DFT results

compound & symmetry & system & observed & theory & remark & result \\
\hline
Mo$_6$Al$_7$ & R$\bar{3}$m & under uniaxial strain of -2% in the [0001] direction & - & DFT (PBEsol) & - & DOS near E$_F$ (about ±0.4 eV) 0.551 states/eV per atom; ΔE vs. the undeformed cell 6.180 meV atom⁻¹; stress along the uniaxial loading direction (positive for tension) -6.931 GPa \\
FeB & P$\bar{6}$m2 & +1.5% strain along the [1$\bar{1}$00] axis, no transverse cell relaxation & - & r2SCAN meta-GGA & - & mean nearest-neighbour distance 2.031 angstrom; minimum first-shell distance around B 2.031 angstrom; distance from boron to the furthest atom in its first coordination sphere 2.036 angstrom \\
La$_6$TiNbBi$_{10}$ & P$\bar{3}$1m & -0.5% (0001) biaxial strain & - & r2SCAN meta-GGA & - & computed electronic band gap 0.0 eV \\
In$_4$SnSe$_4$ & Pa$\bar{3}$ & - & - & DFT-LDA & - & hole effective mass (harmonic mean over directions) 0.287 m₀ \\
RbK4CuBi2 & R-3m & - & - & DFT (PBEsol) & - & K$_0$ 15 GPa \\
CuHg$_2$InSe$_4$ & Cm & - & - & PET-OMAD-S (machine-learned potential) & - & lowest zone-centre optic mode frequency (negative when imaginary) 17.22 cm⁻¹ \\
C2H12F6N6Ti & C2/m & - & - & r2SCAN+rVV10 & - & V/N 9 Å³/atom \\
ZrRuCoAl & F$\bar{4}$3m & - & - & MACE-MPA-0 (machine-learned potential) & - & isotropic shear modulus μ (Hill approximation) 94.93 GPa; Hill-averaged Young's modulus 242.7 GPa; second-order elastic constant C$_{11}$ 299.1 GPa; second-order elastic constant C$_{12}$ 124.1 GPa; second-order elastic constant C$_{44}$ 100.2 GPa; Poisson's ratio ν$_H$ in the Hill approximation 0.278 \\
Fe$_7$Pd & I4/mmm & - & - & EAM (force field) & - & isotropic shear modulus μ (Hill approximation) 75.23 GPa; Hill-averaged Young's modulus 197.7 GPa; second-order elastic constant C$_{11}$ 304.7 GPa; second-order elastic constant C$_{12}$ 80.72 GPa; second-order elastic constant C$_{13}$ 148.3 GPa; second-order elastic constant C$_{33}$ 226.5 GPa \\
Ga5N2P2As & Imm2 & -2% uniaxial strain along [010] & - & r2SCAN meta-GGA & - & effective mass of electrons 0.11 m₀ \\
Li$_2$MnSiSe$_4$ & I$\bar{4}$2m & - & - & MS2 & - & maximum local spin moment 4.293 Bohr magnetons \\
HfFeHg$_4$ & F$\bar{4}$3m & - & - & r2SCAN meta-GGA & - & ΔE$_f$ 0.6 eV per atom \\
Ge4SSe2Te & R3m & - & - & DFT (PBEsol) & doubtful: it relaxed to a cell whose proportions differ from the given one's by over 8% & hole effective mass (harmonic mean over directions) 0.160 m₀ \\
BaSr$_2$CaMg$_4$Co$_4$Ga$_8$ & I4/mmm & - & - & HSE06 hybrid DFT & - & V/N 21 Å³/atom \\
Si$_4$CSn$_3$ & Pmm2 & - & - & HSE06 hybrid DFT & - & DOS near E$_F$ (about ±0.2 eV) 0.049 states/eV per atom \\
LiRuSi2O6 & R3 & - & - & HSE06 hybrid DFT & - & net spin moment 0.1 μB per atom \\
BaW$_7$O$_9$ & P4/mmm & at the lattice parameters of BaNb$_7$O$_9$ & - & r2SCAN meta-GGA & - & mean nearest-neighbour distance 2.135 angstrom; d$_{avg}$ (W site to first-shell neighbours) 2.105 angstrom \\
PtNb$_2$Te$_6$ & C2/m & - & - & MS1 & doubtful: it includes the strain energy of another functional's geometry & ΔE$_f$ -0.4 eV per atom \\
Fe3PtNi4 & C2/m & -3% biaxial strain in the (010) plane & - & HSE06 hybrid DFT & - & net spin moment 1.6 μB per atom \\
Hf3AlAs & Cmcm & - & - & mBEEF & doubtful: it includes the strain energy of another functional's geometry & ΔE$_f$ -0.5 eV per atom \\
GaCoF6 & R-3 & -0.75% uniaxial strain along [0001] & - & r2SCAN meta-GGA & - & unit-cell edge length a 4.941 angstrom; lattice parameter c 13.13 angstrom; crystal density 4.355 g/cc; mean nearest-neighbour distance 1.898 angstrom; minimum first-shell distance around Ga 1.896 angstrom; distance from gallium to the furthest atom in its first coordination sphere 1.896 angstrom \\
Mn5B2 & C2/c & +3% uniaxial strain along [010] & - & DFT-LDA & doubtful & net spin moment 0.3 μB per atom \\
TiHfTaSe6 & P3m1 & - & - & BEEF-vdW & - & DOS near E$_F$ (about ±0.2 eV) 0.384 states/eV per atom \\
CdO & P63/mmc & - & CdO (Fm-3m): optical gap = 2.5 eV & DFT (PBEsol) & - & computed electronic band gap 0.0 eV \\
W3GaC2 & P63/mmc & - & - & DFT (PBEsol) & - & DOS near E$_F$ (about ±0.4 eV) 0.576 states/eV per atom; isotropic shear modulus μ (Hill approximation) 113.0 GPa; Hill-averaged Young's modulus 296.1 GPa; second-order elastic constant C$_{11}$ 406.5 GPa; second-order elastic constant C$_{12}$ 193.7 GPa; second-order elastic constant C$_{13}$ 191.5 GPa \\
Ti$_7$Te & Fm$\bar{3}$m & at p = 12 GPa & - & PBEsol+DMFT & - & largest lasting magnetic moment of any d shell in the paramagnetic regime 0.287 Bohr magnetons; highest instantaneous on-site magnetic moment of the d electrons 1.686 Bohr magnetons; mass enhancement factor 1.209 \\
gamma-ZrH & P4$_2$/mmc & - & - & DFT-LDA & doubtful & average Fermi velocity 3.207 10⁵ m/s \\
Nb$_2$Ir$_2$GaBi & I$\bar{4}$2d & - & - & HSE06 hybrid DFT & - & second-order elastic constant C$_{33}$ 271.0 GPa; second-order elastic constant C$_{44}$ 81.07 GPa; Poisson's ratio ν$_H$ in the Hill approximation 0.322; longitudinal sound speed in the polycrystalline material 4.840 km/s; transverse acoustic velocity v$_T$ in polycrystalline form 2.482 km/s; θ$_D$ from the mean sound velocity 308.7 K \\
BiCuHf2N4 & Cmcm & - & - & PET-OMat-S (machine-learned potential) & - & K$_0$ 80 GPa \\
CeAu6Si2 & P4/mmm & - & - & HSE06 hybrid DFT & - & net spin moment 0.1 μB per atom \\
Y$_6$NiGe$_2$ & P$\bar{6}$2m & +2% (10$\bar{1}$0) biaxial strain & - & r2SCAN meta-GGA & - & DOS near E$_F$ (about ±0.2 eV) 1.250 states/eV per atom; ΔE vs. the undeformed cell 3.919 meV atom⁻¹; mean in-plane normal stress in the tension-positive convention 1.377 GPa \\
InBiSe2 & R3m & - & - & rSCAN & - & effective mass of electrons 0.23 m₀ \\